Calculated properties

* CH3CHNCH3* on mixed Ru/Si-terminated RuSi(110) (CsCl structure): detailed balance with unit sticking on optB88-vdW//rev-vdW-DF2 (remark: the same calculation in rev-vdW-DF2 missed its lab check on binding energies) log10 of the desorption rate constant in s⁻¹ at 200 °C 5.7, log10 of the desorption rate constant in s⁻¹ at 300 °C 7.5, log10 of the desorption rate constant in s⁻¹ at 400 °C 8.8
* adsorbed CH3CHCH2 on Si-terminated Mo3Si(110): detailed balance with unit sticking on r²SCAN+rVV10//rev-vdW-DF2 (remark: the same calculation in rev-vdW-DF2 missed its lab check on binding energies) log10 of the desorption rate constant in s⁻¹ at 200 °C 9.4, log10 of the desorption rate constant in s⁻¹ at 300 °C 10.8, log10 of the desorption rate constant in s⁻¹ at 400 °C 11.7
* cyclo[C(CHCH3)CHCHCHCH](ads) on Rh(111): detailed balance with unit sticking on rev-vdW-DF2 (remark: this method missed its lab check on binding energies) log10 of the desorption rate constant in s⁻¹ at 200 °C -19.2, log10 of the desorption rate constant in s⁻¹ at 300 °C -12.5, log10 of the desorption rate constant in s⁻¹ at 400 °C -7.9
* adsorbed NiF2 on Ni/Si-terminated NiSi(111): detailed balance with unit sticking on optB88-vdW//rev-vdW-DF2 (remark: the same calculation in rev-vdW-DF2 missed its lab check on binding energies; some starts fell apart, so it may be short-lived) log10 of the desorption rate constant in s⁻¹ at 200 °C -28.8, log10 of the desorption rate constant in s⁻¹ at 300 °C -20.8, log10 of the desorption rate constant in s⁻¹ at 400 °C -15.2
* adsorbed Ta(CH3)3Cl2 on ε-TaN(10-11) (N termination): detailed balance with unit sticking on RPBE//rev-vdW-DF2 (remark: the same calculation in rev-vdW-DF2 missed its lab check on binding energies; some starts fell apart, so it may be short-lived) log10 of the desorption rate constant in s⁻¹ at 200 °C 4.5, log10 of the desorption rate constant in s⁻¹ at 300 °C 7.2, log10 of the desorption rate constant in s⁻¹ at 400 °C 9.1
* adsorbed SiCl3OCH(CH2N(CH3)2)(CH3) on the Si-terminated NiSi2(111) surface: detailed balance with unit sticking on optB88-vdW//rev-vdW-DF2 (remark: the same calculation in rev-vdW-DF2 missed its lab check on binding energies) log10 of the desorption rate constant in s⁻¹ at 200 °C 6.3, log10 of the desorption rate constant in s⁻¹ at 300 °C 8.4, log10 of the desorption rate constant in s⁻¹ at 400 °C 9.9
* AlCl2I adsorbed on Al-terminated Al3Ta(110): detailed balance with unit sticking on optB88-vdW//rev-vdW-DF2 (remark: the same calculation in rev-vdW-DF2 missed its lab check on binding energies) log10 of the desorption rate constant in s⁻¹ at 200 °C -7.6, log10 of the desorption rate constant in s⁻¹ at 300 °C -3.3, log10 of the desorption rate constant in s⁻¹ at 400 °C -0.3
* adsorbed P(CH3)3 on Al-terminated θ-CuAl2(001): detailed balance with unit sticking on optB88-vdW//rev-vdW-DF2 (remark: the same calculation in rev-vdW-DF2 missed its lab check on binding energies) log10 of the desorption rate constant in s⁻¹ at 200 °C 4.0, log10 of the desorption rate constant in s⁻¹ at 300 °C 6.0, log10 of the desorption rate constant in s⁻¹ at 400 °C 7.5